Simulation summary

Task: estimate the DFT-PBE result for the (001) face of orthorhombic palladium monogermanide (film thickness 6.3 Å).
Answer: vacuum work function 4.36 eV

Q: What does DFT-PBEsol give for the (11-20) face of rhombohedral HfNbCN [R3m] (film thickness 9.6 Å)?
A: The vacuum work function is 3.19 eV.

Task: estimate the DFT-HSE06 result for SnGeS4 [P-3m1].
Answer: calculated widest gap in the density of states around EF 1.400 eV and calculated occupied-unoccupied gap 1.400 eV

Task: estimate the DFT-PBE result for the point defect Ga_Hg in a sheet of mercuric sulfate (HgSO4) (1 out of 4).
Answer: a 5.273 Å, unit cell dimension b 6.400 Å, z_max − z_min of the atomic positions 3.917 Å, mean distance between the dopant and its 4 nearest neighbours 1.869 Å and areal strain based on area per atom 0.146 %

Q: What does DFT-HSE06 give for ZrSnS4 [P-3m1]?
A: The calculated widest gap in the density of states around EF is 1.740 eV and the calculated occupied-unoccupied gap is 1.740 eV.

Task: estimate the MACE-MPA-0+D3(BJ) (machine-learned potential) result for Cl substituting for Se in 2H-WSSe [P63mc] (1 in 8).
Answer: substitution energy 0.16 eV

Task: estimate the DFT-PBEsol result for BiPbP12 [P-1].
Answer: formation energy 0.14 eV/atom

Task: estimate the DFT-r2SCAN result for the (100) surface of NaMnP [P4/nmm] (7.4 Å film) (remark: doubtful).
Answer: vacuum work function 3.04 eV

Q: What does PBE+D3(BJ) give for monoclinic ordered ReW0.5Mo0.5Te4 [Pm]?
A: The average volume per atom is 24.4 Å³ per atom.

Q: What does DFT-r2SCAN give for orthorhombic Zr2VCoH6 [Amm2] (remark: doubtful: it includes the strain energy of another functional's geometry)?
A: The formation energy is -0.37 eV/atom.

Q: What does SevenNet-0 (machine-learned potential) give for Cs4GaB3Se12 [P1]?
A: The bulk elastic modulus is 10 GPa.

Q: What does PBE+D3(BJ) give for the point defect As_S (site 4 of 4) in trigonal ordered GaSe0.5S0.5 [P3m1] (1 out of 12) (remark: doubtful)?
A: The net magnetic moment of the simulation cell (spin only) is 0.124 μB and the highest spin moment of any atom is 0.022 μB.

Task: estimate the DFT-PBEsol result for hexagonal Ag2Cr3S6Te [P-62m].
Answer: net magnetic moment μ 0.16 μ_B/atom

Q: What does DFT (LDA) give for a sheet of NbOI2 [C2] (2 layers) (remark: doubtful)?
A: The ionization energy is 5.13 eV.

Q: What does DFT-PBE give for the (11-20) face of rhombohedral ordered Ga0.4Al0.6As0.6Sb0.4 [R3m] (film thickness 6.2 Å)?
A: The ionization energy is 5.00 eV.

Task: estimate the DFT-PBE result for orthorhombic ordered ZnS0.4Se0.2Te0.4 [Imm2].
Answer: bulk elastic modulus 55 GPa

Q: What does DFT-r2SCAN give for CuAu-ordered GaAs0.5Sb0.5 [P-4m2]?
A: The a is 4.174 Å and the unit-cell parameter c is 5.903 Å.

Task: estimate the LAK result for B3NP2 [Imm2].
Answer: calculated minimum vertical band gap 1.753 eV

Q: What does DFT-PBEsol give for CoBi2SnO6 [R3]?
A: The a is 5.696 Å and the unit-cell parameter c is 13.95 Å.

Task: estimate the PET-OMat-S (machine-learned potential) result for tetragonal InGaTe5 [I-4].
Answer: average volume per atom 35.7 Å³ per atom

Task: estimate the DFT-r2SCAN result for the point defect Co_Cr in monoclinic WCrSi4 [C2/m] (1 out of 6).
Answer: electronic density of states near the Fermi level (within about 0.4 eV) 0.163 states/eV per atom

Q: What does DFT-PBEsol give for the (100) face of tetragonal LaCu2Si2 [I4/mmm] (film thickness 6.2 Å) (remark: doubtful: it includes the strain energy of another functional's geometry)?
A: The surface energy per unit area is 1.79 J m-2.

Q: What does PBE+D3(BJ) give for the neutral point defect Va_S (next to 3 W) in hexagonal ordered W0.5Mo0.5S2 [P-6m2] ((0001) biaxial strain ε = +2.25%, 24-atom cell, relative to the pure elements)?
A: The energy of formation is 3.78 eV.

Task: estimate the vdW-DF-C09 result for a two-dimensional crystal of monoclinic ordered BiSbSe1.5Te1.5 [Cm] (1 layer thick) (remark: doubtful).
Answer: CBM depth below vacuum 4.87 eV

Task: estimate the DFT-PBEsol result for the point defect Y_Hf in monoclinic hafnium oxide (1 out of 8).
Answer: a 5.195 Å, unit cell dimension b 5.183 Å, unit-cell parameter c 5.300 Å, mean distance between the dopant and its 7 nearest neighbours 2.260 Å and ΔV_atom/V_atom 2.606 %

Q: What does DFT-r2SCAN give for the point defect Mg_Ag (next to 2 Ag, 6 Mo and 4 Pt) in monoclinic ordered W0.5Mo1.5PtAg [Pm] (Mg doping level: 25%)?
A: The electronic density of states near the Fermi level (within about 0.4 eV) is 0.748 states/eV per atom.

Q: What does DFT-PBEsol give for the (11-20) surface of GaAlN2 [P3m1] (9.4 Å film)?
A: The calculated electronic band gap is 2.33 eV.

Q: What does Stillinger-Weber (force field) give for orthorhombic Cd2HgSeTe2 [Imm2] (remark: without LO-TO splitting)?
A: The top zone-centre optical mode is 228 cm^-1.

Q: What does DFT-PBE give for cubic ordered CsBr0.5Cl0.5 [Fm-3m]?
A: The formation energy is -1.89 eV/atom.

Q: What does DFT-PBE give for the (010) face of monoclinic RbAuBr3 [C2/m] (film thickness 7.5 Å)?
A: The calculated electronic band gap is 1.23 eV.

Q: What does PBE+D3(BJ) give for the point defect Sn_Bi (next to 6 S) in monoclinic ordered BiSbS1.5Te1.5 [Cm] (1 out of 6) (remark: doubtful)?
A: The net magnetic moment of the simulation cell (spin only) is 0.328 μB and the highest spin moment of any atom is 0.056 μB.

Task: estimate the PBEsol+D3 result for the (100) face of theta-alumina (film thickness 5.8 Å).
Answer: ionization energy 7.12 eV